Computed values

Formula & Space group & Case & Theory & Remark & Surface energy [J/m²] \\
\hline
YNi4Sn6 & I-42m & (001) surface plane, 13.9 Å thick & DFT-LDA & doubtful: it includes the strain energy of another functional's geometry & 0.96 \\
Cs2SbOF5 & I4mm & (100) surface plane, 6.3 Å thick & r2SCAN+D3(BJ) & - & 0.19 \\
PtPd5Ag4 & P4/mmm & (110) surface plane, 7.9 Å thick & r2SCAN+SOC & doubtful: it includes the strain energy of another functional's geometry & 1.46 \\
HfPd6Zn5 & Cmmm & (010) surface plane, 6.0 Å thick & r2SCAN meta-GGA & - & 1.47 \\